| Formula | Space group | Theory | Bulk modulus [GPa] | observed |
|---|---|---|---|---|
| wollastonite (CaSiO3) | #2 | r²SCAN | 103 | CaSiO3 (perovskite, Pm-3m): bulk modulus 232 GPa (X-ray diffraction compression) |
| manganese vanadium fluoride MnVF4 | #14 | r²SCAN+U | 99 | - |
| CrAsTe | #29 | r²SCAN | 76 | - |
| Ag-Zn-Ga compound AgZn8Ga2 | #12 | r²SCAN | 79 | - |